{"formula": "AlBN2", "sg": "Cm, #8", "xc": "PBE", "remark": "doubtful: it includes the strain energy of another functional's geometry", "mixing enthalpy with respect to P63mc BN and P63mc AlN [meV/atom]": 338.7}